Calculated properties

Q: What does PBEsol give for In₆P₅As (space group P-4m2) (remark: doubtful)?
A: The c-axis lattice thermal conductivity at room temperature is 24.82 W/(m K).

Task: estimate the PBEsol result for MgHg₂STe₂ (space group P3m1) (remark: doubtful: two programs disagree under PBEsol).
Answer: c-axis lattice thermal conductivity at room temperature 0.674 W/(m K)

Task: estimate the PBEsol result for Li2Ba2PAs (space group P-6m2) (remark: doubtful: two programs disagree under PBEsol).
Answer: c-axis lattice thermal conductivity at room temperature 1.817 W/(m K)

Task: estimate the r2SCAN result for Mg3Cd3S5Se (space group P3m1) (remark: doubtful).
Answer: c-axis lattice thermal conductivity at room temperature 5.027 W/(m K)